Formula & Case & Method & Strain energy [meV per atom] & Uniaxial membrane stress (negative in compression) [N/m] \\
\hline
Ga6Te3Se2S & sheet, +6% uniaxial strain along a shortest lattice vector & DFT (PBE) & 19.40 & 2.997 \\